At the vdW-DF3-opt2 level, Mg2La2Sb2N (I4/mmm) (remark: doubtful: it includes the strain energy of another functional's geometry) shows a formation energy of -1.07 eV per atom.

At the r2SCAN meta-GGA level, KRbSn$_2$S$_2$O (No. 12) shows a formation energy of -1.10 eV per atom.

According to r2SCAN+D3(BJ), AuGaS2 (R-3m) has a formation energy of -0.56 eV per atom.

At the r2SCAN meta-GGA level, CaAuAl (P-62m) shows a formation energy of -0.70 eV per atom.

At the PET-MAD-S 1.6 (machine-learned potential) level, Pt$_3$Te$_2$ (No. 155) shows a formation energy of -0.25 eV per atom.

At the WC level, Ca4Mg (P-421c) (remark: doubtful: it includes the strain energy of another functional's geometry) shows a formation energy of 0.07 eV per atom.

According to GAM, IrGeP (No. 31) has a formation energy of -0.28 eV per atom.

At the AM05 level, Ge$_3$C$_2$ (No. 44) (remark: doubtful: it includes the strain energy of another functional's geometry) shows a formation energy of 0.49 eV per atom.

According to MACE-MPA-0+D3(BJ) (machine-learned potential), LiH$_4$AsCO$_3$ (No. 14) has a formation energy of -1.08 eV per atom.

At the DFT (PBEsol) level, Al$_3$GaGe$_4$O$_{14}$ (No. 1) shows a formation energy of -2.22 eV per atom.

According to MACE-MPA-0 (machine-learned potential), Mn3Sn2 (R-3m) (remark: not the ground state) has a formation energy of 0.00 eV per atom.

At the r2SCAN+SOC level, MgLa$_2$ (No. 63) (remark: doubtful: it includes the strain energy of another functional's geometry) shows a formation energy of -0.08 eV per atom.

At the PET-OMat-S (machine-learned potential) level, Zr$_2$TaTe$_6$ (No. 12) (remark: doubtful: it includes the strain energy of another functional's geometry) shows a formation energy of -0.70 eV per atom.

According to OFR2, Zr$_5$C$_4$ (No. 166) (remark: doubtful: it includes the strain energy of another functional's geometry) has a formation energy of -0.95 eV per atom.

At the r2SCAN+SOC level, Nb3C2 (R-3c) shows a formation energy of -0.66 eV per atom.

According to HSE06 hybrid DFT, Y2Sc3In2N7 (I4mm) (remark: doubtful: it includes the strain energy of another functional's geometry) has a formation energy of -1.34 eV per atom.

At the r2SCAN meta-GGA level, Ti5Mo3 (Pmm2) shows a formation energy of -0.05 eV per atom.

At the PET-OMat-S (machine-learned potential) level, NiPt7Al4 (Pm) shows a formation energy of -0.83 eV per atom.

At the MACE-MPA-0 (machine-learned potential) level, Cu$_3$CoSe$_4$ (No. 215) shows a formation energy of -0.15 eV per atom.

At the PET-OMat-S+D3(BJ) (machine-learned potential) level, In3GaTeSe3 (Pm) shows a formation energy of -0.44 eV per atom.

According to PET-OMat-S (machine-learned potential), VW$_2$GeSi$_5$ (No. 107) has a formation energy of -0.30 eV per atom.

At the r2SCAN+D3(BJ) level, CdHgAsBr (No. 51) shows a formation energy of -0.50 eV per atom.

According to BEEF-vdW, ZrCl$_2$Br$_2$ (No. 13) has a formation energy of -1.80 eV per atom.

At the HSE06 hybrid DFT level, YIrPtSi$_2$ (No. 129) (remark: doubtful: it includes the strain energy of another functional's geometry) shows a formation energy of -1.28 eV per atom.

According to PET-OMat-S (machine-learned potential), Hf$_2$RuPdBi$_2$ (No. 122) has a formation energy of -0.41 eV per atom.

At the DFT (PBEsol) level, Fe$_7$Co (No. 69) (remark: doubtful) shows a formation energy of 0.05 eV per atom.

According to r2SCAN+D3(BJ), ZrTaNbMoS8 (Pmm2) has a formation energy of -1.28 eV per atom.

At the vdW-DF3-opt1 level, Ru$_3$Ir (No. 194) (remark: doubtful: it includes the strain energy of another functional's geometry) shows a formation energy of -0.05 eV per atom.

According to MACE-MPA-0+D3(BJ) (machine-learned potential), Zr2SiGeO8 (I-4m2) has a formation energy of -3.03 eV per atom.

According to r2SCAN meta-GGA, Al$_2$SiO$_5$ (No. 63) has a formation energy of -3.10 eV per atom. Experimentally, Al2SiO5 (sillimanite, Pnma) has a formation enthalpy of -2585.8 kJ/mol, or -3.35 eV/atom (298.15 K).

According to MACE-MPA-0 (machine-learned potential), HfZr3O8 (Pm) has a formation energy of -3.47 eV per atom.

According to r2SCAN+SOC, Au$_7$Ag$_3$ (No. 12) (remark: doubtful: it includes the strain energy of another functional's geometry) has a formation energy of -0.06 eV per atom.